First-principles data

Calculations on a 2D sheet of Mo3Se4 (R-3m, No. 166) (layer count 1) with optB88-vdW yield a calculated electronic band gap of 0.00 eV. In the lab, bulk Mo3Se4 (Chevrel phase, R-3) shows a band gap of 0 eV (a metal, no gap).
Calculations on a 2D sheet of BiSn2Sb3Te8 (Cm, No. 8) (layer count 1) with rev-vdW-DF2 yield a calculated electronic band gap of 0.66 eV.